DFT results

MoSi2 in I4/mmm, free-standing 1.81 nm thick (110) film, 8 atomic layers, with 5.6 O atoms/nm² adsorbed in an ordered layer on the top face, 300 K, current along [1-1-1] by PBEsol on rescaled r2SCAN geometries (remark: not checked against measurements) => Sharvin conductance per width GSh/W at a Fermi-level offset of -0.2 eV 5.32 G₀/nm, Sharvin conductance per width GSh/W at a Fermi-level offset of -0.1 eV 4.90 G₀/nm, Sharvin conductance per width GSh/W at a Fermi-level offset of +0.1 eV 6.94 G₀/nm, Sharvin conductance per width GSh/W at a Fermi-level offset of +0.2 eV 7.09 G₀/nm
intermetallic CoAl in No. 221, substrate-free layer, 1.2 nm thick, parallel to the (110) plane, 6-atomic-layer slab, ordered O adsorption on the top side at a coverage of 8.9 × 10¹⁴ atoms/cm², conduction along [1-10] at 300 K by r2SCAN on rescaled PBEsol geometries (remark: not checked against measurements) => ballistic Landauer conductance per width 4.44 G₀/nm, ballistic Landauer conductance per cross-sectional area G/A 0.288 ×10¹⁵ S/m², specific ballistic conductance (G/A) divided by its bulk value 0.758, (σ/τ)/(σ/τ)_bulk at equal constant τ 0.418, fraction of the adsorbate-free film's ballistic conductance along the same lattice direction 0.677
TiN in Fm-3m, free-standing 1.2 nm thick (110) film, 8 atomic layers, 300 K, current along [1-10] by DFT-r2SCAN (remark: not checked against measurements) => Sharvin conductance per width GSh/W at a Fermi-level offset of -0.2 eV 11.5 G₀/nm, Sharvin conductance per width GSh/W at a Fermi-level offset of -0.1 eV 12.0 G₀/nm, Sharvin conductance per width GSh/W at a Fermi-level offset of +0.1 eV 11.5 G₀/nm, Sharvin conductance per width GSh/W at a Fermi-level offset of +0.2 eV 12.0 G₀/nm
Mo in Im-3m, free-standing 1.1 nm thick (100) film, 7 atomic layers, 300 K, current along [011] by DFT-r2SCAN (remark: not checked against measurements; magnetic here, unlike the bulk, perhaps spuriously; functionals differ widely on its moments) => ballistic Landauer conductance per width 12.8 G₀/nm, ballistic Landauer conductance per cross-sectional area G/A 0.901 ×10¹⁵ S/m², specific ballistic conductance (G/A) divided by its bulk value 0.783, (σ/τ)/(σ/τ)_bulk at equal constant τ 0.425, percentage of ballistic conductance carried by majority-spin electrons 57 %
Rh in No. 225, substrate-free layer, 1.75 nm thick, parallel to the (110) plane, 13 atomic layers thick, [001] transport direction, T = 300 K by PBEsol + non-self-consistent spin-orbit coupling on rescaled r2SCAN geometries (remark: not checked against measurements; functionals differ widely on its moments) => ballistic Landauer conductance per width 28.8 G₀/nm, ballistic Landauer conductance per cross-sectional area G/A 1.28 ×10¹⁵ S/m², specific ballistic conductance (G/A) divided by its bulk value 0.547, (σ/τ)/(σ/τ)_bulk at equal constant τ 0.322
W in No. 229, substrate-free layer, 0.45 nm thick, parallel to the (110) plane, 2 atomic layers thick, [001] transport direction, T = 300 K by PBEsol + non-self-consistent spin-orbit coupling on rescaled r2SCAN geometries (remark: not checked against measurements) => Sharvin conductance per width GSh/W at a Fermi-level offset of -0.2 eV 7.72 G₀/nm, Sharvin conductance per width GSh/W at a Fermi-level offset of -0.1 eV 8.43 G₀/nm, Sharvin conductance per width GSh/W at a Fermi-level offset of +0.1 eV 9.17 G₀/nm, Sharvin conductance per width GSh/W at a Fermi-level offset of +0.2 eV 8.55 G₀/nm
RuAl in Pm-3m, free-standing 3.13 nm thick (100) film, 21 atomic layers, both faces Al-terminated, 300 K, current along [011] by RPBE on rescaled r2SCAN geometries (remark: not checked against measurements) => ballistic Landauer conductance per width 45.3 G₀/nm, ballistic Landauer conductance per cross-sectional area G/A 1.11 ×10¹⁵ S/m², specific ballistic conductance (G/A) divided by its bulk value 0.833, (σ/τ)/(σ/τ)_bulk at equal constant τ 0.833
Au in No. 225, substrate-free layer, 4.05 nm thick, parallel to the (111) plane, 17 atomic layers thick, [1-21] transport direction, T = 300 K by PBEsol + non-self-consistent spin-orbit coupling on rescaled r2SCAN geometries (remark: not checked against measurements) => ballistic Landauer conductance per width 43.7 G₀/nm, ballistic Landauer conductance per cross-sectional area G/A 0.846 ×10¹⁵ S/m², specific ballistic conductance (G/A) divided by its bulk value 0.957, (σ/τ)/(σ/τ)_bulk at equal constant τ 0.939
CoSi2 (cobalt silicide) in No. 225, substrate-free layer, 3.07 nm thick, parallel to the (111) plane, 30 atomic layers, Si termination top and bottom, bulk-truncated d12(Si–Co) = 0.77 Å, ordered O adatoms (8.2 nm⁻²) on the top face only, 300 K, I ∥ [10-1] by DFT-r2SCAN (remark: not checked against measurements) => Sharvin conductance per width GSh/W at a Fermi-level offset of -0.2 eV 32.8 G₀/nm, Sharvin conductance per width GSh/W at a Fermi-level offset of -0.1 eV 31.1 G₀/nm, Sharvin conductance per width GSh/W at a Fermi-level offset of +0.1 eV 28.2 G₀/nm, Sharvin conductance per width GSh/W at a Fermi-level offset of +0.2 eV 26.6 G₀/nm
Pt in Fm-3m, free-standing 2.26 nm thick (111) film, 10 atomic layers, 300 K, current along [1-21] by r2SCAN on rescaled PBEsol geometries (remark: not checked against measurements) => Sharvin conductance per width GSh/W at a Fermi-level offset of -0.2 eV 51.2 G₀/nm, Sharvin conductance per width GSh/W at a Fermi-level offset of -0.1 eV 53.4 G₀/nm, Sharvin conductance per width GSh/W at a Fermi-level offset of +0.1 eV 43.3 G₀/nm, Sharvin conductance per width GSh/W at a Fermi-level offset of +0.2 eV 37.1 G₀/nm
intermetallic Al3Sc in No. 221, substrate-free layer, 1.89 nm thick, parallel to the (111) plane, 8-atomic-layer slab, ordered N adsorption on the top side at a coverage of 3.5 × 10¹⁴ atoms/cm², conduction along [10-1] at 300 K by DFT-r2SCAN (remark: not checked against measurements) => ballistic Landauer conductance per width 8.37 G₀/nm, ballistic Landauer conductance per cross-sectional area G/A 0.344 ×10¹⁵ S/m², specific ballistic conductance (G/A) divided by its bulk value 0.601, (σ/τ)/(σ/τ)_bulk at equal constant τ 0.324, fraction of the adsorbate-free film's ballistic conductance along the same lattice direction 0.892
Ta in No. 229, substrate-free layer, 0.66 nm thick, parallel to the (100) plane, 4 atomic layers thick, [001] transport direction, T = 300 K by DFT-r2SCAN (remark: not checked against measurements) => Sharvin conductance per width GSh/W at a Fermi-level offset of -0.2 eV 7.68 G₀/nm, Sharvin conductance per width GSh/W at a Fermi-level offset of -0.1 eV 5.73 G₀/nm, Sharvin conductance per width GSh/W at a Fermi-level offset of +0.1 eV 7.38 G₀/nm, Sharvin conductance per width GSh/W at a Fermi-level offset of +0.2 eV 9.20 G₀/nm
Ag in No. 225, substrate-free layer, 3.08 nm thick, parallel to the (100) plane, 15 atomic layers thick, [001] transport direction, T = 300 K by PBEsol + non-self-consistent spin-orbit coupling on rescaled r2SCAN geometries (remark: not checked against measurements) => ballistic Landauer conductance per width 33.0 G₀/nm, ballistic Landauer conductance per cross-sectional area G/A 0.840 ×10¹⁵ S/m², specific ballistic conductance (G/A) divided by its bulk value 0.966, (σ/τ)/(σ/τ)_bulk at equal constant τ 0.940
Ir in Fm-3m, free-standing 1.11 nm thick (111) film, 5 atomic layers, with 7.8 O atoms/nm² adsorbed in an ordered layer on the top face, 300 K, current along [1-21] by PBEsol + non-self-consistent spin-orbit coupling on rescaled r2SCAN geometries (remark: not checked against measurements) => ballistic Landauer conductance per width 19.9 G₀/nm, ballistic Landauer conductance per cross-sectional area G/A 1.39 ×10¹⁵ S/m², specific ballistic conductance (G/A) divided by its bulk value 0.724, (σ/τ)/(σ/τ)_bulk at equal constant τ 0.486, fraction of the adsorbate-free film's ballistic conductance along the same lattice direction 0.810
NiAl in Pm-3m, free-standing 0.74 nm thick (111) film, 9 atomic layers, both faces Al-terminated, with 7.1 O atoms/nm² adsorbed in an ordered layer on the top face, 300 K, current along [10-1] by RPBE on rescaled r2SCAN geometries (remark: not checked against measurements) => Sharvin conductance per width GSh/W at a Fermi-level offset of -0.2 eV 5.68 G₀/nm, Sharvin conductance per width GSh/W at a Fermi-level offset of -0.1 eV 4.71 G₀/nm, Sharvin conductance per width GSh/W at a Fermi-level offset of +0.1 eV 6.83 G₀/nm, Sharvin conductance per width GSh/W at a Fermi-level offset of +0.2 eV 6.04 G₀/nm
TaN (tantalum nitride) in No. 187, substrate-free layer, 1.78 nm thick, parallel to the (10-10) plane, asymmetric slab of 14 atomic layers, Ta-terminated top surface, T = 300 K, transport along [0001] by PBEsol + non-self-consistent spin-orbit coupling on rescaled r2SCAN geometries (remark: not checked against measurements) => ballistic Landauer conductance per width 7.01 G₀/nm, ballistic Landauer conductance per cross-sectional area G/A 0.307 ×10¹⁵ S/m², specific ballistic conductance (G/A) divided by its bulk value 20.6, (σ/τ)/(σ/τ)_bulk at equal constant τ 16.1
Al in No. 225, substrate-free layer, 0.46 nm thick, parallel to the (111) plane, 2 atomic layers thick, [1-21] transport direction, T = 300 K by PBEsol on rescaled r2SCAN geometries (remark: not checked against measurements) => Sharvin conductance per width GSh/W at a Fermi-level offset of -0.2 eV 10.2 G₀/nm, Sharvin conductance per width GSh/W at a Fermi-level offset of -0.1 eV 10.3 G₀/nm, Sharvin conductance per width GSh/W at a Fermi-level offset of +0.1 eV 10.1 G₀/nm, Sharvin conductance per width GSh/W at a Fermi-level offset of +0.2 eV 9.55 G₀/nm
Ru in No. 194, substrate-free layer, 2.99 nm thick, parallel to the (0001) plane, 14-atomic-layer slab, ordered N adsorption on the top side at a coverage of 7.9 × 10¹⁴ atoms/cm², conduction along [11-20] at 300 K by PBEsol on rescaled r2SCAN geometries (remark: not checked against measurements) => ballistic Landauer conductance per width 49.1 G₀/nm, ballistic Landauer conductance per cross-sectional area G/A 1.28 ×10¹⁵ S/m², specific ballistic conductance (G/A) divided by its bulk value 0.871, (σ/τ)/(σ/τ)_bulk at equal constant τ 0.654, fraction of the adsorbate-free film's ballistic conductance along the same lattice direction 0.847
Cu in No. 225, substrate-free layer, 0.76 nm thick, parallel to the (110) plane, 6-atomic-layer slab, ordered Cl adsorption on the top side at a coverage of 5.5 × 10¹⁴ atoms/cm², conduction along [1-10] at 300 K by DFT-r2SCAN (remark: not checked against measurements) => Sharvin conductance per width GSh/W at a Fermi-level offset of -0.2 eV 7.98 G₀/nm, Sharvin conductance per width GSh/W at a Fermi-level offset of -0.1 eV 7.50 G₀/nm, Sharvin conductance per width GSh/W at a Fermi-level offset of +0.1 eV 9.20 G₀/nm, Sharvin conductance per width GSh/W at a Fermi-level offset of +0.2 eV 9.36 G₀/nm
WSi2 in I4/mmm, free-standing 0.68 nm thick (110) film, 3 atomic layers, with 5.6 O atoms/nm² adsorbed in an ordered layer on the top face, 300 K, current along [1-1-1] by RPBE on rescaled r2SCAN geometries (remark: not checked against measurements) => Sharvin conductance per width GSh/W at a Fermi-level offset of -0.2 eV 7.19 G₀/nm, Sharvin conductance per width GSh/W at a Fermi-level offset of -0.1 eV 7.09 G₀/nm, Sharvin conductance per width GSh/W at a Fermi-level offset of +0.1 eV 4.44 G₀/nm, Sharvin conductance per width GSh/W at a Fermi-level offset of +0.2 eV 4.15 G₀/nm
Os in No. 194, substrate-free layer, 2.38 nm thick, parallel to the (0001) plane, 11 atomic layers thick, [1-100] transport direction, T = 300 K by RPBE on rescaled r2SCAN geometries (remark: not checked against measurements) => ballistic Landauer conductance per width 38.0 G₀/nm, ballistic Landauer conductance per cross-sectional area G/A 1.23 ×10¹⁵ S/m², specific ballistic conductance (G/A) divided by its bulk value 1.10, (σ/τ)/(σ/τ)_bulk at equal constant τ 0.977
CoSi in P213, free-standing 0.66 nm thick (100) film, 12 atomic layers, both faces Co/Si-terminated and cut 0.87 Å above the next Co/Si layer, 300 K, current along the less conductive in-plane <100> axis by RPBE on rescaled r2SCAN geometries (remark: not checked against measurements; functionals differ widely on its moments; very sensitive to the Fermi level) => Sharvin conductance per width GSh/W at a Fermi-level offset of -0.2 eV 3.23 G₀/nm, Sharvin conductance per width GSh/W at a Fermi-level offset of -0.1 eV 2.19 G₀/nm, Sharvin conductance per width GSh/W at a Fermi-level offset of +0.1 eV 3.57 G₀/nm, Sharvin conductance per width GSh/W at a Fermi-level offset of +0.2 eV 3.80 G₀/nm
MoP (molybdenum phosphide) in No. 187, substrate-free layer, 0.84 nm thick, parallel to the (10-10) plane, 6 atomic layers thick, different top and bottom surfaces, ordered adsorption of F (9.7 atoms/nm²) on the P-terminated top only, conduction along [1-210] at 300 K by RPBE on rescaled r2SCAN geometries (remark: not checked against measurements) => Sharvin conductance per width GSh/W at a Fermi-level offset of -0.2 eV 6.51 G₀/nm, Sharvin conductance per width GSh/W at a Fermi-level offset of -0.1 eV 6.81 G₀/nm, Sharvin conductance per width GSh/W at a Fermi-level offset of +0.1 eV 7.80 G₀/nm, Sharvin conductance per width GSh/W at a Fermi-level offset of +0.2 eV 6.82 G₀/nm
NbAs (niobium arsenide) in No. 109, substrate-free layer, 0.68 nm thick, parallel to the (112) plane, asymmetric slab of 6 atomic layers, Nb-terminated top surface, T = 300 K, transport along [11-1] by RPBE on rescaled r2SCAN geometries (remark: not checked against measurements; functionals differ widely on its moments; very sensitive to the Fermi level) => Sharvin conductance per width GSh/W at a Fermi-level offset of -0.2 eV 1.86 G₀/nm, Sharvin conductance per width GSh/W at a Fermi-level offset of -0.1 eV 1.73 G₀/nm, Sharvin conductance per width GSh/W at a Fermi-level offset of +0.1 eV 2.14 G₀/nm, Sharvin conductance per width GSh/W at a Fermi-level offset of +0.2 eV 3.09 G₀/nm